Computed values

| Compound | Symmetry | System | Theory | Remark | Substitution energy E_sub [eV] |
|---|---|---|---|---|---|
| SrCu2S2 | I4/mmm | As substituting for S, 1 in 10 | r²SCAN | - | 1.83 |
| Ta2W2Se7Te | P3m1 | I dopant on a Se site (site 5 of 7), 1-in-21 replacement | optB88-vdW | doubtful: it includes the strain energy of another functional's geometry | 1.24 |
| scheelite-type calcium selenate | - | F dopant on an O site, 1-in-16 replacement | GGA-PBE | doubtful: it includes the strain energy of another functional's geometry | -0.89 |
| Si | I-43m | Ga substituting for Si (site 2 of 4), 1 in 46 | LDA | doubtful: it includes the strain energy of another functional's geometry | 1.26 |
| VZn3 | Pm-3m | In substituting for Zn, 1 in 24 | GGA-PBE | - | 0.44 |
| KBi2 | I41/amd | Rb substituting for K, under +3.6% of biaxial strain in the (001) plane, 1 in 8 | RPBE | doubtful: it includes the strain energy of another functional's geometry | -0.05 |
| MoSeTe | P-6m2 | P substituting for Se, 1 in 8 | PBE+D3(BJ) | - | 0.95 |
| MgZnO2 | P-4m2 | Au substituting for Mg, under +2% of biaxial strain in the (001) plane, 1 in 8 | vdW-DF-C09 | doubtful: it includes the strain energy of another functional's geometry | 7.13 |
| C15 ZrZn2 | Fd-3m | Y substituting for Zr, 1 in 8 | r²SCAN | - | 0.08 |
| InGaAsSb | R3m | Hg dopant on an In site, 1-in-7 replacement | SevenNet-0 (machine-learned potential) | - | 0.61 |
| K2TaNbO6 | R3m | Ti substituting for Nb, 1 in 4 | SevenNet-0+D3(BJ) (machine-learned potential) | - | 0.22 |
| ordered Ga0.5Al0.5N | Cm | Si dopant on a Ga site (site 1 of 3), 1-in-9 replacement | MACE-MPA-0 (machine-learned potential) | - | -1.21 |
| GST-124 | R-3m | Al dopant on a Ge site, 1-in-4 replacement | PET-OMAD-S (machine-learned potential) | doubtful | -0.70 |
| PtSeTe | P-3m1 | Rh substituting for Pt (next to 6 Te), 1 in 8 | LDA | doubtful: it includes the strain energy of another functional's geometry | -0.22 |
| Ti2SSe3 | P3m1 | As substituting for Se (site 2 of 3), 1 in 12 | PET-MAD-S 1.6 (machine-learned potential) | doubtful: it includes the strain energy of another functional's geometry | 1.65 |
| ordered Cd0.25Zn0.75Se | P-43m | Ga dopant on a Cd site, 1-in-4 replacement | RPBE | doubtful: it includes the strain energy of another functional's geometry | 0.88 |
| BST 50/50 | Amm2 | In dopant on a Ti site, 1-in-6 replacement | PET-OMat-S (machine-learned potential) | - | 6.35 |
| FeNiB2 | Pmn21 | S substituting for B (next to 2 B, 3 Fe and 4 Ni), 1 in 16 | GGA-PBE | - | 2.78 |
| Na3AgO | R-3m | Cd substituting for Ag, 1 in 7 | GGA-PBE | doubtful: it includes the strain energy of another functional's geometry | 0.03 |
| ordered Si0.5Ge0.5 | R-3m | C dopant on a Ge site, 1-in-14 replacement | MACE-MPA-0 (machine-learned potential) | - | 1.84 |
| aluminium nitride | Fm-3m | C dopant on a N site, 1-in-16 replacement | SevenNet-l3i5 (machine-learned potential) | - | 3.88 |
| TaSiC2 | P3m1 | As dopant on a C site (site 5 of 6), 1-in-18 replacement | PET-OMat-S (machine-learned potential) | - | 1.01 |
| fcc copper | - | substitutional Au atom, 1-in-27 replacement | GGA-PBEsol | - | -0.04 |
| In2GaSb3 | Cm | Te dopant on a Sb site (next to 2 Ga and 2 In), 1-in-15 replacement | GGA-PBEsol | doubtful | -0.14 |
| Ti2ReB2 | P4/mbm | Pb substituting for Re, 1 in 6 | r2SCAN+rVV10 | doubtful: it includes the strain energy of another functional's geometry | 3.20 |
| W2MoSi6 | C222 | Re substituting for Mo, 1 in 4 | r2SCAN+rVV10 | doubtful: it includes the strain energy of another functional's geometry | 1.28 |
| TiMoN2 | P-6m2 | O dopant on a N site, 1-in-18 replacement | GGA-PBEsol | - | -0.83 |
| VSi2 | P3112 | Zn substituting for Si, 1 in 18 | r2SCAN+SOC | doubtful: it includes the strain energy of another functional's geometry | 0.97 |
| β-NaFeO2-type magnesium silicon nitride | - | O dopant on a N site (site 1 of 2), 1-in-16 replacement | GGA-PBEsol | - | 0.37 |
| TiCrB4 | P6/mmm | Hf substituting for Ti, 1 in 4 | WC | doubtful: it includes the strain energy of another functional's geometry | 0.55 |
| Zr2As3Se | P4mm | Br substituting for Se, 1 in 4 | SevenNet-0 (machine-learned potential) | - | 0.57 |
| tetragonal Bi2Pd | - | Sb dopant on a Bi site, -1.2% (001) epitaxial strain, dopant fraction 1/18 | MACE-MPA-0 (machine-learned potential) | doubtful: it includes the strain energy of another functional's geometry | 0.01 |